* clean TiN(100) slab, surface Ti atom (bonded to 5 N, and to N of the adsorbate; level with the adsorbate-free surface's top heavy atom; one of 2 alike) beside the adsorbed product of the step SiMe2(NMe2)2 → SiMe2(NMe2)* + NMe2*, coverage = 0.86/nm2: r2SCAN ΔSCF on r2SCAN+rVV10 geometries (remark: its lab check passed, but had no case like this; the product may have lower forms) core-level Ti 2p3/2 binding-energy shift (relative to the substrate's own line) 0.26 eV, initial-state part of the Ti 2p3/2 shift (relative to the substrate's own line) 0.36 eV, final-state (screening) part of the Ti 2p3/2 shift (relative to the substrate's own line) -0.10 eV
* bare TiSi2 (001) substrate (C54 phase), surface Ti atom (bonded to 10 Si; 2.2 Å below the surface's top heavy atom; one of 4 alike): r2SCAN ΔSCF on r2SCAN+rVV10 geometries (remark: its lab check passed, but had no case like this; the thin slab distorts; the surface is metastable, as it has a lower form) core-level Ti 2p3/2 binding-energy shift (relative to the substrate's own line) 0.00 eV, initial-state part of the Ti 2p3/2 shift (relative to the substrate's own line) 0.05 eV, final-state (screening) part of the Ti 2p3/2 shift (relative to the substrate's own line) -0.05 eV
* hydroxylated anatase TiO2 (001) facet with 4.7 singly coordinated OH groups per nm², Ti atom (in C4H13N2OTi; bonded to 2 N and O, and to 2 O of the surface) of the adsorbed product of the step O-Ti(NMe2)3* + H2O → O-Ti(NMe2)2(OH)* + HNMe2 (earlier: Ti(NMe2)4 binds at O-H and loses NMe2 as HNMe2), coverage = 0.78/nm2: r2SCAN ΔSCF on r2SCAN+rVV10 geometries (remark: its lab check passed, but had no case like this; the real surface's full reconstruction is left out; the product may have lower forms; less sure for a transition metal in a compound) core-level Ti 2p3/2 binding-energy shift (relative to the substrate's own line) -1.75 eV, initial-state part of the Ti 2p3/2 shift (relative to the substrate's own line) -2.04 eV, final-state (screening) part of the Ti 2p3/2 shift (relative to the substrate's own line) 0.29 eV